Computed values

formula; symmetry; case; method; lowest zone-center optical phonon frequency (negative if imaginary) [cm-1]
tetragonal RuNb2; I4/mcm; in the Nb2Fe lattice; r²SCAN; 72.68
trigonal Sn2AgPd2; P-3m1; -; r²SCAN; 79.19
MnNiPtAl; F-43m; -; PBEsol; 123.5
rhombohedral Ga2In3P2Sb3; R3m; uniaxial strain ε = -1% along [0001]; PBEsol; 26.45